Simulation summary

With r²SCAN+rVV10, we obtain for (As₄S₅)(S₈)₃ in P1 a bulk modulus of 9 GPa.
Measurements on Ca3Ga2Ge3O12 (Ia-3d) find a bulk modulus of 165 GPa (garnet, single crystal, from measured elastic constants, Brillouin scattering). With DFT-PBEsol, we obtain for Ca₃Ga₂Ge₃O₁₂ garnet a bulk modulus of 140 GPa.
With DFT (r2SCAN), we obtain for ThTcCoSi₂ in I4̄m2 a bulk modulus of 160 GPa.
With r²SCAN+rVV10, we obtain for Sr₄SbTe₂Br in I4/mmm a bulk modulus of 33 GPa.